Computed values

With r2SCAN+rVV10 shifted to the HSE06 gap, we obtain for Na2SrPuSe4 (sodium strontium plutonium selenide) [P2/m] a refractive index at long wavelengths of 2.54, an electronic permittivity of 6.43, a refractive index at 589 nm of 2.35, a birefringence at long wavelengths of 0.320, a birefringence at 589 nm of 0.306 and an onset of direct absorption at 1 per μm of 1.34 eV.